1. adsorbed SiHCl₃ on the Si₀.₅Ge₀.₅(100)-2×1 surface with singly Cl-terminated dimers (one Cl per dimer atom), coverage 0.82 per nm², intact: RPBE-D3//r²SCAN+rVV10 (remark: not checked against measurements; one random arrangement of the alloy) adsorption energy (negative if bound) -0.26 eV
2. C₂H₆ on mono-H-terminated Ge(100)-(2×1), both dimer atoms carrying one H each, coverage 0.78 per nm², intact: RPBE-D3//r²SCAN+rVV10 (remark: not checked against measurements) adsorption energy (negative if bound) -0.19 eV
3. iPr-dad adsorbed on Ni(111), iPr-dad: 1,4-diisopropyl-1,4-diazabutadiene: optB88-vdW//rev-vdW-DF2 (remark: the same calculation in rev-vdW-DF2 missed its lab check) adsorption energy (negative if bound) -2.65 eV, formation energy (against CH4(g), NH3(g) and H2(g)) 5.53 eV
4. ZrF₄ adsorbed on hydroxylated α-cristobalite SiO₂(101) with 4.9 single Si–OH groups per nm², coverage 0.61 per nm², intact: HSE06-D3//r²SCAN+rVV10 (remark: the same calculation in r2SCAN+rVV10 missed its lab check) adsorption energy (negative if bound) -1.55 eV